## FeIr<sub>7</sub> (Fm-3m), under 15 GPa pressure
DFT-PBEsol results
remark: not the ground state
total magnetic moment per atom: 0.2 μ_B/atom

## BiCuO<sub>4</sub> (I-4)
PET-MAD-S 1.6 (machine-learned potential) results
remark: doubtful: the cell is unstable against strain in DFT
elastic modulus C<sub>11</sub>: 97.72 GPa
elastic modulus C<sub>12</sub>: -11.42 GPa
elastic modulus C<sub>13</sub>: 21.91 GPa
elastic modulus C<sub>33</sub>: 50.03 GPa
elastic modulus C<sub>44</sub>: 7.51 GPa